Computed values

Compound; Space group; Theory; Remark; Result
Cu3MoO6; P-1; DFT (r2SCAN); the magnetic order is undecided; net magnetization 0.20 μB/atom
SbI₃F₆; C2; optB86b-vdW; -; net magnetization 0.00 μB/atom
LiBaNi2Al4O11; R-3m; DFT (r2SCAN); -; formation energy -2.55 eV/atom
CaGa2As2; R-3m; G0W0 from HSE06 with spin-orbit coupling; -; "E_inv (G0W0, negative for inverted bands) 0.82 eV; classification margin from one-shot GW 0.82 eV; lasting inversion energy from one-shot GW 0.82 eV"